Simulation summary

| formula | symmetry | system | theory | remark | result |
|---|---|---|---|---|---|
| LaRu2Al2B | P4/mmm | neutral Ru vacancy, under ruthenium-rich conditions | r2SCAN | - | formation enthalpy 2.9 eV |
| AgGeSiP3 | Cm | Al-on-Ge substitution | HSE06 | - | (0/-) charge transition level above the VBM 0.04 eV; (0/-) charge transition level below the CBM 0.27 eV |
| (100) Cu8O7 surface | Cm | top layer O, then O and Cu and, on the other side, top layer O, then O and 4 Cu | r2SCAN | - | average surface energy 0.84 J/m2; mean tensile surface stress τ (in-plane average) 0.1 N/m |
| monoclinic Cu2GeS3 | Cc | interstitial Cu, in the growth that favours it most | r²SCAN with HSE06 band edges | further charges may be stable | defect formation energy at mid-gap 1.62 eV |